orthorhombic K<sub>4</sub>Cl<sub>3</sub>Br (Pmmm), -1.2% biaxial strain in the (010) plane; DFT-LDA; calculated electronic band gap 4.4 eV
L10 MnPd (P4/mmm), +5.4% shear strain between [100] and [001]; DFT (PBEsol); magnetization M 0.0 μ_B/atom
cubic Zn-Bi compound Zn<sub>3</sub>Bi<sub>2</sub> (Pn-3m); DFT-LDA; ΔH<sub>f</sub> 0.3 eV per atom
MnN (P63mc); PET-OMat-S (machine-learned potential); average volume per atom 10 Å³ per atom
wurtzite AlN, +2.4% uniaxial strain along [0001]; TPSS; calculated direct gap E<sub>g</sub>,dir 4.262 eV; vs experimental value: unstrained AlN (wurtzite, P63mc): band gap 6.1 eV (0 K)
CuHgI4 (P-4m2); PBE+D3(BJ); average volume per atom 36 Å³ per atom
trigonal GaIn<sub>2</sub>N<sub>2</sub>As (P3m1); DFT (PBE); ΔH<sub>f</sub> 0.0 eV per atom
Cd2HgZnS4 (P3m1), +1.6% biaxial strain in the (0001) plane, other dimensions held; DFT (PBE); harmonic mean of the directional hole effective masses 0.261 m_0; energy relative to the unstrained structure 4.236 meV atom⁻¹; average in-plane normal stress (+ tensile, − compressive) 1.829 GPa